First-principles data

crystal; symmetry; system; functional; result
HfS3; P21/m; (001) surface; r2SCAN+rVV10; surface energy γ 0.2 J/m²
Si: silicon with 1 H added and 2 Si removed, in charge state −1, structure 535d73; -; -; PBEsol; E_rel (start = 0) -0.55 eV